Q: What does rev-vdW-DF2 give for trigonal SnLi2Br6 in P-31m, #162?
A: The polycrystalline shear modulus in the Voigt-Reuss-Hill approximation is 7.98 GPa, the Young's modulus E in the Hill approximation is 20.29 GPa, the C11 is 39.83 GPa, the C12 is 11.17 GPa and the C13 is 4.30 GPa.